{"compound": "orthorhombic GeSc4Te3", "space_group": "Cmmm", "method": "DFT-r2SCAN", "C11 [GPa]": 121, "C12 [GPa]": 28.6, "C13 [GPa]": 57.7, "C22 [GPa]": 149, "C23 [GPa]": 26.4, "C33 [GPa]": 126}